Simulation summary

Task: estimate the DFT (PBEsol) result for InAlAsP (space group Pmm2).
Answer: hole mass (harmonic mean over directions) 0.176 m_e

Task: estimate the GLLB-SC result for Ge1 Si9 (space group I-4, tetragonal).
Answer: hole mass (harmonic mean over directions) 0.228 m_e

Q: What does DFT (PBEsol) give for Cu1 Ga1 O8 W2 (space group P2, monoclinic) (remark: doubtful)?
A: The hole mass (harmonic mean over directions) is 3.111 m_e.

Task: estimate the DFT (PBE) result for Cd1 Mg1 O4 Zn2 (space group P3m1, trigonal) (uniaxially strained by +2.25% along [11-20]).
Answer: hole mass (harmonic mean over directions) 0.546 m_e

Task: estimate the DFT (r2SCAN) result for a sheet of GeSb2STe3 (+1.5% uniaxial strain in its plane, at right angles to a shortest lattice vector) (remark: doubtful: the k-points may have missed a band edge, or a crossing of bands).
Answer: hole mass (harmonic mean over directions) 0.234 m_e

Task: estimate the DFT (PBEsol) result for an atomically thin sheet of Mo1 S3 Se1 W1 (-0.8% in-plane uniaxial strain perpendicular to the shortest lattice vector).
Answer: hole mass (harmonic mean over directions) 0.517 m_e, energy relative to the unstrained cell 0.855 meV/atom and uniaxial stress, positive in tension -1.097 N/m

Q: What does DFT (PBEsol) give for Cr3 Ge1 Na3 O8 (space group P2/m, monoclinic) (uniaxially strained by +1% along [010])?
A: The hole mass (harmonic mean over directions) is 2.973 m_e, the largest spin moment on one atom is 2.728 μB, the energy relative to the unstrained cell is 0.830 meV/atom and the uniaxial stress, positive in tension is 2.754 GPa.

Q: What does DFT (r2SCAN) give for As1 Ga2 In2 P3 (space group R3m, rhombohedral) (uniaxially strained by +1.5% along [0001])?
A: The hole mass (harmonic mean over directions) is 0.170 m_e, the energy relative to the unstrained cell is 2.182 meV/atom and the uniaxial stress, positive in tension is 2.046 GPa.